{"compound": "monoclinic TiGeN2O", "space_group": "Cc", "method": "r2SCAN", "electron band mass [mₑ]": 2.15}
{"compound": "triclinic PdPtTe2O6", "space_group": "P-1", "method": "r²SCAN+rVV10", "electron band mass [mₑ]": 0.85}
{"compound": "rhombohedral Al4BN5", "space_group": "R3m", "method": "TM", "electron band mass [mₑ]": 0.39}
{"compound": "CdHg2S3", "space_group": "Cmc21", "method": "r2SCAN", "electron band mass [mₑ]": 0.06}
{"compound": "HfSn3S6Se2", "space_group": "C2/m", "method": "PBEsol", "remark": "doubtful: the gap is so narrow that the bands may be inverted", "electron band mass [mₑ]": 0.40}
{"compound": "rhombohedral Sc2In2Al3N7", "space_group": "R3m", "method": "PBEsol", "electron band mass [mₑ]": 0.53}
{"compound": "SrAgPO4", "space_group": "Cmcm", "method": "WC", "electron band mass [mₑ]": 0.40}
{"compound": "Na3LiH4Te4", "space_group": "P1", "method": "LDA", "electron band mass [mₑ]": 0.38}